formula & symmetry & case & theory & remark & result \\
\hline
Ge (Fd-3m) with P on 3.12% of the Ge sites (1.4×10²¹ cm⁻³) & - & periodic array of neutral dopants, at the undoped r2SCAN lattice, no spin-orbit coupling, conduction band edge taken at L & LAK on r2SCAN geometries & not checked against measurements & undoped-host Γ-valley offset E$_{Γ}$ − E$_{c}$ 0.032 eV; doping-induced shift of the Γ valley relative to the conduction band edge -0.123 eV; E$_{c}$(0.81 ΓX) − E$_{CBM}$ in the undoped host 0.301 eV; energy shift upon doping of the conduction valley at 0.81 of the Γ–X distance, measured from the band edge 0.036 eV \\
InGaZnO$_{4}$ (amorphous, low density, 4.75 g/cm³) & - & O atom (bonded to 1 In, 1 Ga and 2 Zn; 2.93 Å from the defect) at an O vacancy holding one H (charge +1; as H on metal; the missing O was bonded to 2 In and 1 Zn; nearest metals In at 1.7 Å, In at 2.4 Å, Ga at 3.1 Å, Zn at 3.3 Å and In at 3.6 Å) & r²SCAN & such values missed their lab check; a learned potential made the glass & oxygen-17 quadrupolar coupling C_Q 3.04 MHz; electric field gradient asymmetry parameter 0.15 \\
4H-SiC & - & C monovacancy complexed with a Ge atom occupying a Si lattice site, 4H polytype, charge -1, spin 1/2, on the hexagonal site of C and the hexagonal site of Si, about C1 symmetry, nucleus: Si with 3 C at 1.88 to 1.91 Å, with the most spin & r2SCAN on HSE06 geometries & the isotropic part lacks core polarization & isotropic part of the ²⁹Si hyperfine tensor -468 MHz; anisotropic ²⁹Si hyperfine constant b (A∥ = a + 2b) -45.2 MHz \\
amorphous MoO$_{3}$ with an OH density of 4.1 nm⁻², as a model of native Mo oxide & - & reaction MoF6 → MoF5* + F* (with one of the surface's OH pulled off it and onto the Mo, so that the unit has no bond to the surface), in-plane cell area 1.46 nm², pressure of the gas 10 Pa & transition-state theory on ωB97M-V//r2SCAN+rVV10 & r2SCAN+rVV10 missed its lab check on sticking probabilities; from a constrained structure, not a true saddle; one patch of a glass that a learned potential made; with estimated vibrations & E$_{a}$(from adsorbed state, 250 °C) in the Arrhenius rate law 0.29 eV; log10 of the surface reaction rate constant relative to the adsorbed state, k in s⁻¹, T = 250 °C 11.3; log10 of the forward turnover frequency in s⁻¹ at 250 °C, neglecting the reverse reaction -0.6 \\
the gas-phase dissociative ionization e⁻ + Si(OMe)3(OAc) → Si(OMe)3 + OAc⁺ (rearranged) + 2 e⁻ & - & - & PBE0-D3(BJ)//ωB97X-D3(BJ) & not checked against measurements & thermochemical threshold at 0 K 12.97 eV \\
N$_{2}$O(ads) → N$_{2}$(ads) + O(ads) on the Ru(0001) surface & - & - & RPBE//rev-vdW-DF2 & not checked against measurements & energy change of the surface reaction, each species adsorbed on its own -3.04 eV \\
β-Si$_{3}$N$_{4}$(0001) terminated with 6.0 NH$_{2}$/nm² and 6.0 NH/nm² & - & etch step (*N)2(*NH)Si(NH2) + H2O(g) → (*N)(*NH)Si(NH2)(OH) + *NH (H2O breaking the Si-N back bond (to *N)), surface unit cell of 1.50 nm² & r2SCAN+rVV10 & not checked against measurements & adsorption energy E$_{ads}$ prior to reaction, with negative values for exothermic adsorption -0.48 eV; reaction energy from the separated reactants to the product 0.90 eV; ΔE (separated reactants → product, best site) -0.06 eV \\
MoSi$_{2}$ & No. 139 & randomly distributed O interstitials, c = 12.2/100 per lattice site & GGA-PBEsol & a cell changed shape, which a film might not allow; not fully relaxed & smallest nearest-neighbour separation between oxygen atoms 2.24 angstrom; d$_{min}$(O–Mo) 2.01 angstrom; d$_{min}$(O–Si) 1.65 angstrom; smallest nearest-neighbour separation between molybdenum atoms 2.84 angstrom; d$_{min}$(Mo–Si) 2.39 angstrom; smallest nearest-neighbour separation between silicon atoms 2.32 angstrom \\
wurtzite ZnO alloyed with Cd at 25% of the cation sites & - & (0001) film, ε$_{xx}$ = ε$_{yy}$ = -1%, single SQS cell (Zn$_{36}$Cd$_{12}$O$_{48}$) & r2SCAN+rVV10 & - & mass density ρ 6.163 g/cm^3; effective polar phonon frequency perpendicular to the c axis 390 cm-1; c-axis effective polar phonon wavenumber 374 cm-1 \\
C on S's site in free-standing monolayer 1T-PtS2 & - & - & r2SCAN+rVV10 & - & stable charge state at midgap Fermi level 0.00 e \\
Ge(001)-(2×1), bare except at the reaction site & - & reaction Cl* + H* → HCl(g) (recombinative desorption) at the two atoms of one dimer (Ge-Cl and Ge-H), surface cell area 2.56 nm² & transition-state theory on RPBE//r2SCAN+rVV10 & r2SCAN+rVV10 missed its lab check on barriers; the products lie above the transition state & log₁₀ of the first-order rate constant for barrier crossing at 300 °C, in s⁻¹ 1.1; log₁₀ of the first-order rate constant for barrier crossing at 400 °C, in s⁻¹ 2.9; log₁₀ of the first-order rate constant for barrier crossing at 500 °C, in s⁻¹ 4.2 \\
H-containing amorphous SiBCN (8 at.% H, simulated as Si$_{28}$B$_{24}$N$_{54}$C$_{8}$H$_{10}$) & - & reaction B-N + NH3 → B-NH2 + H-N of one molecule with one B-N bond, mean of representative bonds, n = 3 & rev-vdW-DF2 on r2SCAN+rVV10 geometries & barely checked against measurements; the glass is a bond-switching model; this glass's gap and easiest reactions may be those of defects; probably about 0.2 eV too low, to judge by coupled cluster on molecules; at some sites the attacked bond doesn't fully break & E$_{TS}$ (vs. free gas + empty glass) 1.68 eV \\